When fluorite-type cobalt disilicide (1 1 0) [No. 225] (7.6-Å-thick slab) is calculated with PET-OMat-S (machine-learned potential), the surface energy is 1.6 J/m2.